First-principles data

With r²SCAN on HSE06 geometries, we obtain for the Zn–O complex (ZnGa–OP) in GaP (gallium phosphide) (charge -1, spin 1/2, about Cs symmetry, nucleus: P with 4 Ga at 2.36 to 2.37 Å, 6.0 Å from the atom with the most spin, mean of 2 alike) (remark: this charge is never the stable one; the isotropic part lacks core polarization) a ³¹P isotropic hyperfine interaction a_iso of 74.0 MHz and a b(³¹P) (A∥ = a + 2b) of 5.32 MHz.
Calculations on the vacancy–Mg complex (VP–MgIn) in InP (indium phosphide) (charge +1, spin 1/2, about C3v symmetry, nucleus: P with 4 In at 2.55 to 2.56 Å, 6.29 Å from the atom with the most spin, mean of 3 alike) with PBEsol on HSE06 geometries (remark: this charge is never the stable one; the isotropic part lacks core polarization; in a test radical the isotropic part was over 25% off the all-electron value) yield a ³¹P isotropic hyperfine interaction a_iso of 12.0 MHz and a b(³¹P) (A∥ = a + 2b) of 3.33 MHz.